Calculated properties

We ran rev-vdW-DF2 on the reaction Mo(cyclo[CCHCHCHCHCH])(C6H6)* → Mo(C6H6)* + cyclo[CCHCHCHCHCH]* on Mo/Si-terminated tetragonal MoSi2(110) and found that its length of the breaking Mo-C bond in the transition state is 2.99 Å, its rigid-slab imaginary frequency at the first-order saddle point, given as a positive number is 97 cm⁻¹, its q_ads(TS), net Bader charge is -0.19 e and its zero-point energy correction to the forward activation energy is -0.01 eV.